HfZrO4 [P21/m], (010) surface, 5.4 Å film
functional: SevenNet-l3i5 (machine-learned potential)
E_surf: 1.4 J m⁻²

YCl [#166]
functional: DFT-LDA
remark: doubtful: it includes the strain energy of another functional's geometry
ΔHf: -1.6 eV per atom

hexagonal tungsten bronze-type AlF3, substitutional Ge on the Al site (site 1 of 2), 1 out of 6
functional: GGA-PBEsol
remark: doubtful
substitution energy E_sub: 6.5 eV

AgInBr4 [#14]
functional: r2SCAN meta-GGA
mean separation ⟨d⟩ between silver and its 6 closest neighbors: 2.868 angstrom

Ti3CrCN3(0 1 0) surface [#8], t_film = 4.5 Å
functional: GGA-PBEsol
DOS within ~0.2 eV of EF: 0.538 states/eV per atom
spin polarization around the Fermi energy: -1.02 %
maximum local spin moment: 1.238 Bohr magnetons

Ca2Sb [I4/mmm]
functional: GGA-PBEsol
ΔHf: -0.9 eV per atom

half-Heusler TiPtGe, substitutional Cu on the Pt site, 1 out of 8
functional: GGA-PBE
remark: doubtful: the moment doesn't fit the electron count, so bands are partly filled on this k-mesh
total spin magnetic moment of the cell: 0.627 Bohr magnetons
maximum local spin moment: 0.070 Bohr magnetons

B2 CoTi [Pm-3m], (110) surface, 10.5 Å film
functional: CHGNet 0.3.0 (machine-learned potential)
E_surf: 1.2 J m⁻²

BaTa3O6 [#8], neutral Ta-site vacancy, calculated in a cell of 30 atoms
functional: r2SCAN meta-GGA
DOS within ~0.4 eV of EF: 0.297 states/eV per atom

La3In4Ga [I4/mcm]
functional: GGA-PBEsol
calculated energy band gap: 0.0 eV

CoPtAuCu(1 1 0) surface [#25], t_film = 8.9 Å
functional: GGA-PBEsol
DOS within ~0.2 eV of EF: 0.908 states/eV per atom
maximum local spin moment: 1.991 Bohr magnetons

TiOHCl [#25], substitutional S on the Cl site, 12.5% S substitution
functional: GGA-PBE
a-axis lattice constant: 3.056 angstrom
length of lattice vector b: 3.061 angstrom
lattice constant c: 5.525 angstrom
average distance from the impurity site to the 4 nearest atoms: 2.285 angstrom
lattice volume change on a per-atom basis: -0.439 %